DFT results

| Formula | Case | Method | Result |
|---|---|---|---|
| rutile germanium(IV) oxide | pair made of H in an interstitial position and Si at the Ge position, net charge +1 e | r2SCAN | Ge Bader charge (one atom, 3.0 Å from the defect center) 2.58 e; average Bader charge of 2 O atoms 3.1 Å from the defect center -1.30 e; Ge Bader charge (one atom, 3.6 Å from the defect center) 2.58 e; O Bader charge (one atom, 3.6 Å from the defect center) -1.28 e; average Bader charge of 2 O atoms 3.7 Å from the defect center -1.29 e |
| gaseous RuH2(PF3)4 | name: dihydridotetrakis(trifluorophosphine)ruthenium | ωB97M-V without VV10//ωB97X-D3(BJ) | dipole moment 0.02 D |